r²SCAN+rVV10 run on antipolar orthorhombic Pbca Hf0.5Zr0.5O2 with a strontium cation fraction of 3.12% and a compensating oxygen-vacancy concentration of 1.56% of O sites, epitaxial constraint: polar phase (111), biaxial strain -1%, orientation of lowest energy for this phase, 1 SQS, Zr16Hf15SrO63 finished: mean q_B(Sr) = 1.59 e, mean q_B(Hf) = 2.72 e, mean q_B(Zr) = 2.69 e, mean q_B(O) = -1.36 e